r²SCAN gives the Σ41 (443)[1-10] symmetric tilt grain boundary in fcc Al a closest Al-Al approach of 2.64 angstrom.
rev-vdW-DF2 predicts that hexagonal Zr4Al3 [P6/mmm] has a nearest-neighbour Al-Al distance of 2.712 angstrom, a d_min(Al-Zr) of 3.051 angstrom and a nearest-neighbour Zr-Zr distance of 2.576 angstrom.
r²SCAN gives the Σ43 (335)[1-10] symmetric tilt grain boundary in CsCl-type IrAl a closest Al-Al approach of 2.61 angstrom, a minimum Al–Ir separation of 2.41 angstrom and a closest Ir-Ir approach of 2.52 angstrom.
r²SCAN predicts that the Σ11 (441)/(-2-25)[1-10] asymmetric tilt grain boundary in CsCl-type RhAl has a closest Al-Al approach of 2.80 angstrom, a minimum Al–Rh separation of 2.31 angstrom and a closest Rh-Rh approach of 2.55 angstrom.
rev-vdW-DF2 gives tetragonal Hf3Al2 [P4_2/mnm] a nearest-neighbour Al-Al distance of 2.588 angstrom, a d_min(Al-Hf) of 2.734 angstrom and a nearest-neighbour Hf-Hf distance of 3.207 angstrom.